DFT results

PBEsol predicts that rhombohedral Au3AsS3 [#161] has a conduction-band effective mass of 0.30 m0.
WC gives cubic BaSrTi2O6 [#225] (sheared by +3.38% between the [001] and [110] axes) a conduction-band effective mass of 0.58 m0.
LDA (VWN) gives tetragonal ScTaO4 [#115] (remark: doubtful) a conduction-band effective mass of 0.62 m0.
PBE gives tetragonal ScNbO4 [#115] (pressure: 2 GPa) (remark: doubtful) a conduction-band effective mass of 0.64 m0.
PBEsol predicts that monoclinic Si3Ge3N8 [#9] (sheared by +1.8% between the [001] and [010] axes) has a conduction-band effective mass of 0.38 m0.
revPBE gives Zr2TiSiO8 [I-4m2] a conduction-band effective mass of 1.62 m0.
PBE gives monoclinic In3B5N8 [#5] a conduction-band effective mass of 0.40 m0.
LDA gives cubic perovskite CaHfO3 (pressure: 12 GPa) a conduction-band effective mass of 0.45 m0.
PBEsol predicts that trigonal GeBi3SbTe7 [#156] has a conduction-band effective mass of 0.11 m0.
LDA gives rhombohedral In2Ga3As3P2 [#160] a conduction-band effective mass of 0.03 m0.
r²SCAN predicts that SnGeS2 [Cmc21] has a conduction-band effective mass of 0.28 m0.
PBEsol predicts that trigonal CdMg3S2Se2 [#156] has a conduction-band effective mass of 0.18 m0.